First-principles data

Compound	Space group	Theory	Result
GaFeTa	Imma	DFT-r2SCAN	σ_abs/V for a small spherical nanoparticle in water at λ = 400–700 nm 14 μm²/μm³; σ_abs/V for a small spherical nanoparticle in water at λ = 700–1350 nm 5.0 μm²/μm³
Cr4Hf4Si7	I4/mmm	DFT-r2SCAN	magnitude of the Cr spin magnetic moment with spin-orbit coupling 1.83 μ_B